Computed values

DFT (PBEsol) gives Sc at the Sn position (Sc_Sn) in cubic BaO3Sn (Pm-3m) (site fraction 1/8) a lattice constant a of 4.128 Å, an average distance from the impurity site to the 6 nearest atoms of 2.091 Å and a relative change in mean atomic volume of 0.440 %.
r2SCAN+rVV10 gives Co at the W position (Co_W) in 2H-Se2W (P63/mmc) (site fraction 1/8) a lattice constant a of 3.319 Å, a lattice parameter c of 13.09 Å, an average distance from the impurity site to the 6 nearest atoms of 2.475 Å and a relative change in mean atomic volume of 0.191 %.
DFT (PBEsol) predicts that Ag at the Fe position (Ag_Fe) (next to 8 Fe) in D03 Fe3Ge (site fraction 1/24) has a lattice constant a of 5.665 Å, an average distance from the impurity site to the 8 nearest atoms of 2.498 Å and a relative change in mean atomic volume of 1.774 %.
DFT (r2SCAN) predicts that Al at the Si position (Al_Si) (next to 2 Ge and 2 Si) in monoclinic Ge7Si3Sn2 (Cm) (11.1% Al substitution) has a lattice constant a of 15.21 Å, a cell parameter along the b axis of 4.048 Å, a lattice parameter c of 9.738 Å, an average distance from the impurity site to the 4 nearest atoms of 2.504 Å and a relative change in mean atomic volume of 0.413 %.